Simulation summary

BiS2 (P21/c) by r2SCAN+rVV10 -> mass per unit volume 6.40 g/cm3, E_coh per atom 3.22 eV atom⁻¹
NiBTe3 (I4/mmm) by r2SCAN+rVV10 -> magnetization M 0.00 μB per atom
NiCoRuO4 (Imma), double counting: fixed, bands: pbesol, kelvin: 600 by PBEsol+DMFT at 600 K with a fixed double counting -> spectral weight on magnetic ions normalised to the total at the poorer edge of the DMFT energy gap, assigned 0 if there is no gap or a broad band sets it 68 %
Ni3Pd5Ag (I4mm) by PBEsol -> V/N 13.5 Å³ per atom
Ni4Al6O15(BO3) (Pm) by r2SCAN -> magnetization M 0.00 μB per atom
SiP2O7 (C2) by r2SCAN -> magnetization M 0.00 μB per atom
Ti2GeTc3O12 (I41md) by r2SCAN+U -> largest site-resolved magnetic moment 1.59 Bohr magnetons, saturation magnetisation μ_0M_s 0.00 T
TaCoNiAl (F-43m) by r2SCAN -> V/N 13.1 Å³ per atom
GaAsSe (Pbam) by HSE06 -> computed Eg^dir 2.08 eV
PbIn2Te4 (P4/nbm) by HSE06 -> computed bandgap energy 0.76 eV
Cs2KLi2I5 (Pnma) by r2SCAN -> E_form -1.59 eV atom⁻¹
Rb2(NH2)Cl (R-3m) by r2SCAN+rVV10 -> magnetization M 0.00 μB per atom